Simulation summary

Task: estimate the PBEsol ΔSCF on r2SCAN+rVV10 geometries result for an I atom (no bond to the surface; accepting 3 H bonds from O) of reacted SiI4 (split into I3Si (on O) and I (with no bond to the surface)) on amorphous Al2O3 with a surface OH density of 7.2 nm⁻² (adsorbed at a surface density of 0.90 × 10¹⁴ per cm²) (remark: its lab check passed, but had no case like this; one small patch, and a learned potential made the glass; the surface is metastable, as it has a lower form; other products may be lower).
Answer: I 3d5/2 XPS peak position on a binding-energy scale zeroed at the adsorbate-free surface's vacuum level and calibrated with one measured line 623.70 eV